DFT results

pristine Hf-O bond near the interface of amorphous HfO2 on one-layer MoS2, 1.6 Å into the amorphous HfO2 from interface 1, total charge 0, reaction: Hf-O + H2 → Hf-H + H-O
functional: RPBE
remark: one path at one site in one model; not checked against measurements
energy of the initial state with respect to the neutral site plus free H2: 1.18 eV
ETS − E(site⁰) − E(H2, gas): 1.76 eV
final-state energy relative to the isolated neutral site and gas-phase H2: 1.57 eV

α-cristobalite SiO2 (101) with silanol number αOH = 4.9 nm⁻² (single silanols), adsorbed product of the step O-Ni(C5H5)* + HCOOH → O-Ni(O2CH)* + CpH (earlier: NiCp2 binds at O-H and loses Cp as CpH), coverage = 0.61/nm2
functional: r2SCAN on r2SCAN+rVV10 geometries
remark: the product may have lower forms
ΔE_vac (adsorbate-covered minus adsorbate-free surface): -0.15 eV